Calculated properties

When O at a vacancy trap on the Al sublattice of titanium trialuminide in I4/mmm (energetically preferred Al site, 2 Al and 2 Ti in the coordination shell of O) is calculated with PBEsol on rescaled r²SCAN geometries (remark: not checked against measurements), the Eb of interstitial O to the vacancy (no ZPE, Eb > 0 for attraction) is 1.31 eV and the energy released when the vacancy captures an interstitial O atom (positive if exothermic, with r²SCAN zero-point correction) is 1.30 eV.